First-principles data

At the a photodiode's simulation (drift-diffusion, with HSE06's gap and AMSET on r²SCAN's bands) level, tetragonal TlGaSe2 (I4/mcm) shows a photodiode bandwidth of 3.03 GHz, a bandwidth-efficiency product of 2.98 GHz and a saturation current density of 759.8 A/cm².

According to a photodiode's simulation (drift-diffusion, with HSE06's gap and carriers and r²SCAN's spectrum), Pb2MgUO6 (P21/c) (wavelength: 193, thickness: 2000, diameter: 80, bias: 5, gap: HSE06, bands: hse06) has a photodiode bandwidth of 0.89 GHz, a quantum efficiency at 193 nm of 100 %, a bandwidth-efficiency product of 0.89 GHz and a saturation current density of 370.4 A/cm².

At the a photodiode's simulation (drift-diffusion, with HSE06's gap and AMSET on r²SCAN's bands) level, rhombohedral Ba4PtO6 (R-3c) shows a photodiode bandwidth of 0.19 GHz, a bandwidth-efficiency product of 0.19 GHz, a saturation current density of 19.7 A/cm² and a quantum efficiency at 248 nm of 100 %.

According to a photodiode's simulation (drift-diffusion, with HSE06's gap and AMSET on r²SCAN's bands), calcite-type ScBO3 (R-3c) has a photodiode bandwidth of 1.23 GHz, a bandwidth-efficiency product of 1.20 GHz, a saturation current density of 317.8 A/cm² and a quantum efficiency at 193 nm of 98 %.

According to a photodiode's simulation (drift-diffusion, with HSE06's gap and AMSET on r²SCAN's bands), rhombohedral SnS2 (R-3m) has a photodiode bandwidth of 3.34 GHz, a bandwidth-efficiency product of 3.34 GHz, a saturation current density of 251.2 A/cm² and a quantum efficiency at 355 nm of 100 %.

According to a photodiode's simulation (drift-diffusion, with HSE06's gap and AMSET on r²SCAN's bands), orthorhombic Cs2Se3 (Cmc21) has a photodiode bandwidth of 0.49 GHz, a bandwidth-efficiency product of 0.48 GHz, a saturation current density of 24.8 A/cm² and a quantum efficiency at 670 nm of 98 %.

At the a photodiode's simulation (drift-diffusion, with HSE06's gap and AMSET on r²SCAN's bands) level, monoclinic Zn2GeSiN4 (P21) (remark: for evenly absorbed light, since the calculation absorbs none) shows a photodiode bandwidth of 28.69 GHz and a saturation current density of 9837.1 A/cm².

At the a photodiode's simulation (drift-diffusion, with HSE06's gap and AMSET on r²SCAN's bands) level, alpha-Hf2O(PO4)2 (C2/m) (remark: for evenly absorbed light, since the calculation absorbs none) shows a photodiode bandwidth of 0.54 GHz and a saturation current density of 172.3 A/cm².

At the a photodiode's simulation (drift-diffusion from r²SCAN+rVV10 and HSE06, with an input set by hand) level, tetragonal CuAlTe2 (I-42d) (wavelength: 580, thickness: 600, diameter: 10, bias: 0.5, gap: HSE06, bands: semilocal, shift: -0.27) (remark: with an input set by hand) shows a photodiode bandwidth of 41.29 GHz, a quantum efficiency at 580 nm of 79 %, a bandwidth-efficiency product of 32.46 GHz and a saturation current density of 8181.8 A/cm².

According to a photodiode's simulation (drift-diffusion, with HSE06's gap and AMSET on r²SCAN's bands), monoclinic K2Sn2S5 (C2/c) has a photodiode bandwidth of 1.45 GHz, a bandwidth-efficiency product of 1.45 GHz, a saturation current density of 94.5 A/cm² and a quantum efficiency at 355 nm of 100 %.

At the a photodiode's simulation (drift-diffusion, with HSE06's gap and AMSET on r²SCAN's bands) level, orthorhombic BiScO4 (Cmmm) (wavelength: 580, thickness: 500, diameter: 5, bias: 0, gap: HSE06, bands: semilocal) shows a photodiode bandwidth of 5.81 GHz, a quantum efficiency at 580 nm of 3 %, a bandwidth-efficiency product of 0.18 GHz and a saturation current density of 1814.8 A/cm².

At the a photodiode's simulation (drift-diffusion, with HSE06's gap and AMSET on r²SCAN's bands) level, AgZn2AlTe4 (I-42m) shows a photodiode bandwidth of 11.12 GHz, a bandwidth-efficiency product of 11.12 GHz, a saturation current density of 823.6 A/cm² and a quantum efficiency at 355 nm of 100 %.

According to a photodiode's simulation (drift-diffusion from r²SCAN+rVV10 and HSE06, with an input set by hand), CaSb2Te4 (R-3m) (wavelength: 850, thickness: 1500, diameter: 30, bias: 3, gap: HSE06, bands: hse06, electron mobility: 120, hole mobility: 36) (remark: with an input set by hand) has a photodiode bandwidth of 5.85 GHz, a quantum efficiency at 850 nm of 100 %, a bandwidth-efficiency product of 5.85 GHz and a saturation current density of 1171.0 A/cm².

At the a photodiode's simulation (drift-diffusion, with HSE06's gap and AMSET on r²SCAN's bands) level, tetragonal Mg2CdO3 (I4/mmm) (wavelength: 470, thickness: 500, diameter: 20, bias: 1.2, gap: HSE06, bands: semilocal) (remark: for evenly absorbed light, since the calculation absorbs none) shows a photodiode bandwidth of 20.83 GHz and a saturation current density of 7533.1 A/cm².

At the a photodiode's simulation (drift-diffusion, with HSE06's gap and carriers and r²SCAN's spectrum) level, tetragonal Ag2CdGeTe4 (I-4) shows a photodiode bandwidth of 68.26 GHz, a bandwidth-efficiency product of 66.01 GHz, a saturation current density of 20544.9 A/cm² and a quantum efficiency at 940 nm of 97 %.

According to a photodiode's simulation (drift-diffusion, with HSE06's gap and carriers and r²SCAN's spectrum), Zn3BeO4 (I-42m) (remark: for evenly absorbed light, since the calculation absorbs none) has a photodiode bandwidth of 2.48 GHz and a saturation current density of 498.3 A/cm².

According to a photodiode's simulation (drift-diffusion from r²SCAN+rVV10 and HSE06, with an input set by hand), Sc4C3 (I-43d) (wavelength: 850, thickness: 800, diameter: 10, bias: 2.8, gap: HSE06, bands: hse06, electron mobility: 120) (remark: with an input set by hand) has a photodiode bandwidth of 46.78 GHz, a quantum efficiency at 850 nm of 100 %, a bandwidth-efficiency product of 46.686 GHz and a saturation current density of 29837.5 A/cm².

According to a photodiode's simulation (drift-diffusion, with HSE06's gap and AMSET on r²SCAN's bands), hexagonal Bi2Si3O9 (P63/m) has a photodiode bandwidth of 0.70 GHz, a bandwidth-efficiency product of 0.70 GHz, a saturation current density of 62.4 A/cm² and a quantum efficiency at 193 nm of 100 %.

At the a photodiode's simulation (drift-diffusion, with HSE06's gap and AMSET on r²SCAN's bands) level, triclinic SrGeO3 (P-1) shows a photodiode bandwidth of 2.52 GHz, a bandwidth-efficiency product of 2.52 GHz, a saturation current density of 152.7 A/cm² and a quantum efficiency at 193 nm of 100 %.

At the a photodiode's simulation (drift-diffusion, with HSE06's gap and AMSET on r²SCAN's bands) level, monoclinic LaSbS3 (P21/c) shows a photodiode bandwidth of 0.89 GHz, a bandwidth-efficiency product of 0.89 GHz, a saturation current density of 69.8 A/cm² and a quantum efficiency at 355 nm of 100 %.

At the a photodiode's simulation (drift-diffusion, with HSE06's gap and AMSET on r²SCAN's bands) level, trigonal Na2PdC2 (P-3m1) shows a photodiode bandwidth of 4.47 GHz, a bandwidth-efficiency product of 4.47 GHz, a saturation current density of 180.71 A/cm² and a quantum efficiency at 193 nm of 100 %.

According to a photodiode's simulation (drift-diffusion, with HSE06's gap and AMSET on r²SCAN's bands), monoclinic Bi4(P2Se6)3 (P21/c) has a photodiode bandwidth of 0.84 GHz, a bandwidth-efficiency product of 0.64 GHz and a saturation current density of 568.1 A/cm².

According to a photodiode's simulation (drift-diffusion, with HSE06's gap and AMSET on r²SCAN's bands), orthorhombic PtGeSe (Pca21) has a photodiode bandwidth of 47.32 GHz, a bandwidth-efficiency product of 47.32 GHz, a saturation current density of 5582.9 A/cm² and a quantum efficiency at 530 nm of 100 %.

According to a photodiode's simulation (drift-diffusion, with HSE06's gap and AMSET on r²SCAN's bands), orthorhombic InAl2P3 (Cmc21) (wavelength: 213, thickness: 1200, diameter: 40, bias: 3, gap: HSE06, bands: semilocal) has a photodiode bandwidth of 17.17 GHz, a quantum efficiency at 213 nm of 100 %, a bandwidth-efficiency product of 17.17 GHz and a saturation current density of 1451.6 A/cm².